DFT-PBEsol predicts that the point defect V_Ce× in tetragonal Cr2CeCSi2 (P4/mmm) (24-atom cell) has a density of states N(E) averaged over approximately EF ± 0.4 eV of 0.993 states/eV per atom.
r²SCAN+SOC gives tetragonal Co2CuTe4 (I41/amd) a density of states N(E) averaged over approximately EF ± 0.4 eV of 0.330 states/eV per atom.
DFT-PBEsol gives the point defect Sc_Pt× (4-fold site) in tetragonal Pt3ScLa2Si4 (P-4m2) (30-atom cell) a density of states N(E) averaged over approximately EF ± 0.4 eV of 0.447 states/eV per atom.
DFT (LDA) gives the point defect Sb_Si (next to 3 Hf and 6 Pt) in monoclinic Pt4Hf3Si4 (C2/m) (1 in 12) a density of states N(E) averaged over approximately EF ± 0.4 eV of 0.350 states/eV per atom.
DFT-HSE06 gives the point defect V_Co× (site 1 of 2) in hexagonal Co6NbTi (P-6m2) (24-atom cell) a density of states N(E) averaged over approximately EF ± 0.4 eV of 0.400 states/eV per atom, a spin polarization ratio near the Fermi energy of -37.75 %, a total magnetization of the cell of 16.3 μ_B and a maximum local spin moment of 1.602 μ_B.
TASK predicts that a neutral Ga vacancy (site 2 of 2) in Ba2InGa3 (Fmmm) (24-atom cell) has a density of states N(E) averaged over approximately EF ± 0.4 eV of 0.441 states/eV per atom.
DFT-r2SCAN predicts that the point defect V_Ni× (next to 9 Co and 3 Ni) in orthorhombic Ni3Co13 (Amm2) (32-atom cell) has a density of states N(E) averaged over approximately EF ± 0.4 eV of 0.815 states/eV per atom, a spin polarization ratio near the Fermi energy of -68.24 %, a total magnetization of the cell of 50.37 μ_B and a maximum local spin moment of 1.944 μ_B.
HSE12s gives cubic Mg7Sb (Fm-3m) a density of states N(E) averaged over approximately EF ± 0.4 eV of 0.332 states/eV per atom.
DFT-r2SCAN gives the point defect V_In× in trigonal In2RhMg6 (P31m) (54-atom cell) a density of states N(E) averaged over approximately EF ± 0.4 eV of 0.358 states/eV per atom.
AM05 predicts that trigonal NbSc2Ba3O9 (P-3m1) has a density of states N(E) averaged over approximately EF ± 0.4 eV of 0.554 states/eV per atom.
DFT-PBEsol predicts that the point defect V_Ga× (next to 6 Mg and 3 Sc) in trigonal GaScMg (P31m) (27-atom cell) has a density of states N(E) averaged over approximately EF ± 0.4 eV of 0.507 states/eV per atom.
DFT-PBEsol gives the point defect H_i× in monoclinic Ge4Si11C (Cm) (32-atom cell) a density of states N(E) averaged over approximately EF ± 0.4 eV of 0.095 states/eV per atom.
HSE06+D3(BJ) predicts that the point defect Cl_S in rhombohedral Zr2PS2 (R-3m) (1 in 14) has a density of states N(E) averaged over approximately EF ± 0.4 eV of 0.270 states/eV per atom.
BEEF-vdW predicts that the point defect O_N in monoclinic Fe2Ca2Ge2N (C2/m) (1 in 4) has a density of states N(E) averaged over approximately EF ± 0.4 eV of 0.774 states/eV per atom, a spin polarization ratio near the Fermi energy of -21.06 %, a total magnetization of the cell of 13 μ_B and a maximum local spin moment of 2.260 μ_B.
DFT-PBEsol predicts that tetragonal Ga10NiCe2 (I4/mmm) has a density of states N(E) averaged over approximately EF ± 0.4 eV of 1.517 states/eV per atom and a maximum local spin moment of 0.606 μ_B.
AM05 gives MgCu6Al (P-6m2) a density of states N(E) averaged over approximately EF ± 0.4 eV of 0.296 states/eV per atom.
DFT-PBEsol predicts that YCu4As2 (P42/mnm) has a density of states N(E) averaged over approximately EF ± 0.4 eV of 0.272 states/eV per atom.
r²SCAN+D3(BJ) predicts that rhombohedral Nb3TaS8 (R3m) (remark: doubtful: the cells may differ in a second way, such as a distortion that only some of them made, so their differences needn't come from the stated change) has a density of states N(E) averaged over approximately EF ± 0.4 eV of 0.605 states/eV per atom and a mixing energy relative to TaS2 and NbS2 in the R3m structure of -7.142 meV atom⁻¹.
r²SCAN+SOC gives Tl substituting for In (next to 12 In) in In7Al (Fm-3m) (1 in 28) (remark: doubtful) a density of states N(E) averaged over approximately EF ± 0.4 eV of 0.545 states/eV per atom.
HSE12s predicts that tetragonal TiTa2C2Si (I4mm) has a density of states N(E) averaged over approximately EF ± 0.4 eV of 0.217 states/eV per atom.
optPBE-vdW predicts that the point defect V_Ni× in tetragonal NiPd9Ta2 (P4/mmm) (48-atom cell) has a density of states N(E) averaged over approximately EF ± 0.4 eV of 0.570 states/eV per atom, a spin polarization ratio near the Fermi energy of -21.58 % and a maximum local spin moment of 0.804 μ_B.
MS0 gives the point defect V_Te× (site 3 of 3) in monoclinic Hf3S2SeTe3 (Cm) (27-atom cell) a density of states N(E) averaged over approximately EF ± 0.4 eV of 0.346 states/eV per atom.
OFR2 predicts that rhombohedral Ti6ZrSi4 (R-3m) has a density of states N(E) averaged over approximately EF ± 0.4 eV of 0.954 states/eV per atom.
DFT-PBEsol predicts that Hg substituting for Al (6-fold site) in Ca3Mg2Al7 (C2/m) (1 in 21) has a density of states N(E) averaged over approximately EF ± 0.4 eV of 0.429 states/eV per atom.